First-principles data

[harmonic transition-state theory on r²SCAN+rVV10//rev-vdW-DF2] TiHF* dissociation to TiF* + H* on the TiN(100) surface exposing both N and Ti (remark: the same calculation in rev-vdW-DF2 missed its lab check on barriers): log10 k_fwd (s⁻¹) at 200 °C = -5.4, log10 k_fwd (s⁻¹) at 300 °C = -2.2, log10 k_fwd (s⁻¹) at 400 °C = 0.1, log10 of the reverse rate coefficient in s⁻¹ per surface site at 300 °C, for unit coverages of the reacting species = 9.1
[ωB97M-V//ωB97X-D3(BJ)] gas-phase dissociative electron attachment e⁻ + C3H8 → nPr + H⁻, parent molecule: propane (remark: not checked against measurements): 0 K thermochemical threshold energy = 3.52 eV
[LDA + Kubo-Greenwood on PBEsol geometries] ZrSi₂ (zirconium disilicide) [Cmcm], O atoms randomly occupying interstitial sites, 2.9 per 100 lattice sites, atoms at rest, averaged over directions (remark: not checked against measurements; over 15% unsure, as the sampled cells differ; the extrapolation to zero broadening is over 20% unsure): electrical resistivity in the T → 0 limit = 70.0 μΩ-cm, residual resistivity per unit defect concentration = 24 μΩ cm per % of sites
[DFT (r2SCAN)] Ni substituting for Al at the coincidence interface of NiAl(110) with Si-terminated 3C-SiC(111), substituting on the most compressed Al site, one antisite atom per 1.16 nm², matched at 10:14 surface cells, rotated by 10.9°, SiC strained by 1.4% and -0.6% (remark: not checked against measurements; an idealized interface, with no sites tried inside the SiC): ΔE_seg from a substitutional site in bulk NiAl (negative = attractive) = 0.03 eV
[DFT (r2SCAN)] zinc-blende cadmium(II) sulfide [F4̄3m], Ge_S: nearest-neighbour Ge–S distance, charge state +4 = 2.38 Å, Ge off-site displacement, q = +4 = 2.17 Å, nearest-neighbour Ge–S distance, charge state +2 = 2.40 Å, Ge off-site displacement, q = +2 = 1.65 Å
[PBEsol ΔSCF on r²SCAN geometries] monoclinic HfO₂(010) film with W(110) top and bottom electrodes and 5.6 × 10¹⁴ cm⁻² of extra oxygen, W atom (bonded to 1 O at 2.41 Å, 8 W at 2.57 to 3.22 Å and 1 Al at 2.69 Å; bonded to the added Al; in the electrode's outer plane) at Al on W's site (in the electrode's outer plane) in a stack (remark: atoms' shifts narrowly missed their lab check; one small model of the interface): W 4f BE shift vs. the same atom without the defect = -0.25 eV, initial-state part of the defect-induced W 4f BE shift (same atom, with vs. without the defect) = -0.21 eV, final-state contribution to the W 4f core-level shift relative to the same atom without the defect = -0.04 eV
[ωB97X-V] product complex (PC) for the ligand exchange RuF₅(g) + Zn(C₂H₅)₂(g) → Ru(C₂H₅)F₄(g) + Zn(C₂H₅)F(g), quartet (remark: spin-contaminated): d(Zn–F) for the bond formed by the reaction = 1.78 Å, Mayer bond order of the Zn–F bond formed in the reaction = 0.82
[PBE0-D3(BJ)//ωB97X-D3(BJ)] the gas-phase dissociative ionization e⁻ + RhH(PF3)3 → Rh(PF3)3 + H⁺ + 2 e⁻ (remark: not checked against measurements): 0 K thermochemical threshold energy = 16.69 eV
[DFT (r2SCAN)] WSi2 [I4/mmm], free-standing 1.82 nm thick (110) film, 8 atomic layers (remark: not checked against measurements): energy per atom relative to the bulk crystal at 0 K = 0.225 eV/atom, energy relative to bulk, normalised to the nominal surface area (T = 0 K) = 2.44 J m-2
[DFT (r2SCAN)] diamond-cubic germanium, Ni_Ge, net spin 1 μB at charge -1 and 2 μB at charge -2 (remark: the spin is unsure; such values missed their lab check): relaxation energy in charge state -1, from the equilibrium geometry of charge state -2 = 0.03 eV, Huang–Rhys factor for lattice relaxation after the charge-state change -2 → -1, evaluated in charge state -1 = 3.2, accepting-mode phonon energy ħΩ for charge state -1, along the -1/-2 configuration coordinate = 11 meV, relaxation energy in charge state -2, from the equilibrium geometry of charge state -1 = 0.05 eV, Huang–Rhys factor for lattice relaxation after the charge-state change -1 → -2, evaluated in charge state -2 = 3.8, accepting-mode phonon energy ħΩ for charge state -2, along the -1/-2 configuration coordinate = 12 meV
[rev-vdW-DF2//r²SCAN+rVV10] hydroxylated α-cristobalite SiO₂(101) (4.9 OH/nm², single silanols), etch step (*NH)SiF3 + H2O(g) → *NH2 + SiF3(OH)(g) (H2O breaking the last Si-N back bond), 1.63 nm² cell (remark: not checked against measurements): adsorption energy of the pre-reaction complex (negative if exothermic) = -0.74 eV, energy of reaction for infinitely separated reactants and products = -0.11 eV, energy of reaction for the most favourable site examined, with reactants and products at infinite separation = -0.34 eV, ΔE_rxn from isolated reactants to adsorbed products (before desorption) = -1.09 eV
[DFT (r2SCAN)] amorphous phase of InGaZnO₄ (3 K/ps quench), O atom (bonded to 2 Ga and 2 Zn; 3.22 Å from the defect) at an O vacancy (charge +2; the missing O was bonded to 2 In, 1 Ga and 1 Zn; nearest metals In at 2.3 Å, Zn at 2.4 Å, In at 2.4 Å, Ga at 2.7 Å and Zn at 3.2 Å) (remark: such values missed their lab check; a learned potential made the glass): electric quadrupole coupling constant C_Q of the O-17 nucleus = 1.88 MHz, electric field gradient asymmetry parameter = 0.87
[transition-state theory on optB88-vdW//r²SCAN+rVV10] bare C54-TiSi2(001), reaction MoCl5 → MoCl4* + Cl* at a full inhibitor layer of (dimethylamino)trimethylsilane (bound by SiMe3(NMe2) → SiC3H9* + C2H6N*; 1.3 per nm²), 1.57 nm² cell, gas at 10 Pa (remark: not checked against measurements; from a constrained structure, not a true saddle; other bonds change too; the product can fall back, so it assumes a further step that takes 1 s; the slab has a lower form; with estimated vibrations): base-10 logarithm of the per-site net rate in s⁻¹ at 250 °C, assuming no competing reactions = -1.6, base-10 logarithm of the per-site net rate in s⁻¹ at 400 °C, assuming no competing reactions = -0.9, base-10 logarithm of the per-site net rate in s⁻¹ at 550 °C, assuming no competing reactions = -0.3
[PBE0-D3(BJ)//ωB97X-D3(BJ)] gas-phase dissociative attachment (e + YH₂(NH₂) → NH₂ + YH₂⁻) (remark: not checked against measurements): 0 K thermochemical threshold energy = 3.47 eV
[r²SCAN ΔSCF on r²SCAN+rVV10 geometries] hydroxylated monoclinic ZrO2(-111), with 4.5 bridging OH per nm², C atom (in C3H7Cl2Si; bonded to 2 H, C and Si) of reacted Si(nPr)Cl3 (split into C3H7Cl2Si (on O and Zr) and Cl (on Zr)), coverage 0.75 per nm² (remark: its lab check passed, but had no case like this; other products may be lower): BE(C 1s) relative to E_vac of the surface prior to adsorption (single-line experimental calibration) = 288.52 eV
[rev-vdW-DF2] AlCl₃* on Al-terminated Al₃Ta(110) (remark: this method missed its lab check): adsorption energy E_ads (negative = bound) = -2.32 eV, ΔEf (vs. Al(s), HCl(g), H₂(g)) = -5.32 eV
[rev-vdW-DF2] reaction ScCp3* → ScCp2* + (Cp)* on Al/Sc-terminated Al3Sc(111) (remark: this method puts whole depositions too far uphill): surface reaction energy ΔE, each adsorbate in its own cell = -0.88 eV
[DFT (r2SCAN)] AlZr₃ [Pm3̄m], Cᵢ: ΔV_rel, 216-site supercell = 11.2 Å3, minimum interatomic distance between the defect atom and Zr = 2.25 Å
[DFT (PBEsol)] Hf₀.₅Zr₀.₅O₂ (Pca2₁), (001) film at +1% biaxial strain, one quasi-random Hf16Zr16O64 cell, uniform polarization reversal with oxygen crossing the cation planes, through Pbcm (remark: not checked against measurements): energy barrier to polarisation reversal, ΔEb = 154.8 meV per formula unit, spontaneous polarization Ps (half the switched charge along c) = 68.0 μC/cm2
[DFT (PBEsol)] Pd5TlP [P4/mmm], r2SCAN structure: Sharvin conductance per unit area through the (001) plane = 0.289 ×10¹⁵ S/m², Sharvin conductance per unit area through the (100) plane = 0.191 ×10¹⁵ S/m², Sharvin conductance per unit area through the (110) plane = 0.207 ×10¹⁵ S/m², Sharvin conductance per unit area through the (101) plane = 0.222 ×10¹⁵ S/m², Sharvin conductance per unit area through the (111) plane = 0.219 ×10¹⁵ S/m²
[HSE06 on r²SCAN geometries] amorphous oxide of In and Zn in the atomic ratio 5:1, O atom (bonded to 3 In; 3.41 Å from the defect) at an O vacancy holding one H (charge +1; as H on metal; the missing O was bonded to 3 In; nearest metals In at 2.1 Å, In at 2.3 Å, In at 2.5 Å, In at 3.1 Å and In at 3.2 Å) (remark: such values missed their lab check; a learned potential made the glass): electric quadrupole coupling constant C_Q of the O-17 nucleus = 3.70 MHz
[r²SCAN+rVV10] isolated Zn_ad on pseudomorphic Zn_2ML/Cu(111) (remark: the added element's arrangement is assumed): nearest-neighbour distance to Zn at the saddle point for the most facile hop = 2.72 Å, height h at the TS of the most favorable hop, above the top atom of the clean surface = 2.49 Å, net atomic charge from Bader analysis at the saddle of the easiest hop = 0.03 e, magnitude of the adatom's Hirshfeld magnetic moment (spin only) at the easiest hop's transition state = 0.00 μ_B
[r²SCAN-D4//ωB97X-D3(BJ)] the gas-phase dissociative electron attachment e⁻ + WCl3Br2 → WCl2Br2⁻ + Cl (remark: not checked against measurements): 0 K thermochemical threshold energy = 0.83 eV
[DFT-LDA] polar HfO₂ (Pca2_1, No. 29) with 12.5% overall cation-site Al occupancy built up by successively filling adjacent cation layers parallel to the bc plane and 3.12% of the O positions left empty to compensate, stress-free, Hf28Al4O62 cell, single domain, axis 1 the long one and 3 along the polarization as counted from fluorite (remark: not checked against measurements): stiffness tensor element c44 = 86 GPa, stiffness tensor element c55 = 45 GPa, stiffness tensor element c66 = 101 GPa